Simulation summary

We ran rev-vdW-DF2 on the reaction Si3H8* → SiH3SiH2SiH2* + H* on Co/Si-terminated CoSi(100) precovered with 1.9 (EtCp) per nm² (1.56 nm² cell) (remark: this method missed its lab check on clean surfaces' barriers; the barrier may be too low, as DFT didn't follow the whole path; the clean surface's cell may differ in width; the clean surface's value is doubtful) and found that its ΔΔE_TS (covered − clean, each vs. gas phase) is 0.82 eV.
We ran r2SCAN+rVV10//rev-vdW-DF2 on the elementary step CH₃CH₂I* → CH₂CH₂I* + H* on Rh(111) precovered with 1.9 cyclopentadienyl groups per nm² (A = 1.57 nm²) (remark: the same calculation in rev-vdW-DF2 missed its lab check on clean surfaces' barriers; an adsorbed state may be short-lived; only an estimate, as no saddle converged; the slab's lower magnetic state isn't used; further bonds break past the saddle) and found that its reverse activation energy relative to the separately adsorbed products is 0.67 eV.
We ran hybrid DFT (HSE06) on a near-interface Ge vacancy in a pseudomorphic Si₀.₅Ge₀.₅/Si(001) heterostructure (d_int = 7.7 Å in Si₀.₅Ge₀.₅ (interface #1), 1NN shell: 3 Ge, 1 Si) (remark: one site in one model; a nearby site is lower; a lower state of another sort isn't counted; the defect moves or rebonds away from this site; this method missed its lab check; includes rebonding) and found that its trap energy ET − Ev in Si₀.₅Ge₀.₅ band-edge reference, vertical transition -2 → -1 is 0.37 eV, its E(q = -1, geometry of q = -2) − E(q = -1, relaxed geometry) is 0.03 eV and its mass-weighted displacement ΔQ between charge states -1 and -2 is 13.2 amu^½ Å.
We ran ωB97M-V/SMD//B3LYP-D4 on the second transition state in the aqueous cleavage of the Si-N bond of SiF2-NH in the ring SiF2NH(SiH2NH)3 (a cluster model of silicon nitride) by H3PO4 (3 further explicit waters, etchant at 1 mol/L, associative path; at this point: Si-N breaks) and found that its Si-N Wiberg bond order (bond to the leaving group) is 0.14, its IAO partial charge of the central Si is 1.97 e and its partial charge on the leaving nitrogen from intrinsic atomic orbital analysis is -1.01 e.